freestanding Hf0.5Zr0.5O2 membrane with (110) faces and 3 cation layers, derived from the polar oIII polymorph (Pca2_1), polar axis: c, ordering: alternate Hf and Zr planes, adsorbates: none / one-shot HSE06 on r²SCAN+rVV10 orbitals and geometries (remark: this method missed its lab check; it may have no barrier to the lower form; only metastable; the k-mesh can miss a band edge) / ionisation energy from the bulk band edge (face with the higher vacuum level) 6.65 eV / bulk-referenced ionization potential on the side with the lower vacuum level 6.62 eV
free-standing HfO2 slab (parent phase: non-polar orthorhombic Pbcn, orientation: (011), cation layers: 5), orientation given in the axes of a 4.9 × 5.7 × 5.2 Å cell, both faces clean / r²SCAN+rVV10 (remark: the same calculation in HSE06 missed its lab check; it may have no barrier to the lower form; only metastable; the k-mesh can miss a band edge) / ionisation energy from the bulk band edge (mean of both faces) 6.87 eV
freestanding ZrO2 membrane with (011) faces and 6 cation layers, derived from the polar oIII polymorph (Pca2_1), c-axis polarization, per 38 Å² cell: 1 extra F⁻ on the positive side, 1 F in place of O on the negative side / HSE06 on r²SCAN+rVV10 geometries (remark: this method missed its lab check; the k-mesh can miss a band edge) / IE from the bulk valence band edge (P⁺ face) 9.30 eV / IP (bulk VBM, P⁻ surface) 7.29 eV